Calculated properties

| Compound | Symmetry | Method | Formation energy [eV/atom] | expt. |
|---|---|---|---|---|
| half-Heusler ZrNiGe | F4̄3m, No. 216 | r2SCAN+rVV10 | -0.9 | - |
| ordered W₁.₅Mo₁.₅Al | R32, No. 155 | r²SCAN | -0.2 | - |
| CsPt₃IrTe₂S₆ | P3̄m1, No. 164 | r2SCAN+rVV10 | -0.6 | - |
| LiLa2CoO6 | I4/m | r²SCAN | -2.6 | - |
| Re4As6S3 | R3m | r2SCAN+rVV10 | -0.4 | - |
| BaAg₂GeS₄ | I4̄2m, No. 121 | r2SCAN+rVV10 | -0.9 | - |
| Cu₂O | C2/m, No. 12 | r2SCAN+U+rVV10 | -0.6 | Cu2O (cubic, Pn-3m): formation enthalpy = -166.7 kJ/mol (298 K) |
| Hf4C3N | Pm-3m | r²SCAN | -1.3 | - |